HSE06 hybrid DFT run on interstitial H near the interface of Al2O3 on cation-terminated In0.5Ga0.5As(001), 0.6 Å into the amorphous Al2O3 from interface 1, the upper cation-terminated (001) face of In0.5Ga0.5As against Al2O3, bonded to 1 O at charge +1, bonded to 1 O at charge -1 (remark: one site in one model; one charge is only metastable; the H stays a proton, with its electrons on the stack's own atoms; not converged with the cell's size; this method missed its lab check) finished: thermodynamic charge transition level ε(+1/0) referenced to the In0.5Ga0.5As valence band maximum = 1.71 eV, depth of the (+1/0) level below the In0.5Ga0.5As conduction band minimum = -1.19 eV, (+1/0) charge transition level above the a-Al2O3 VBM = 4.05 eV, Ec − E(+1/0), amorphous Al2O3 = 1.39 eV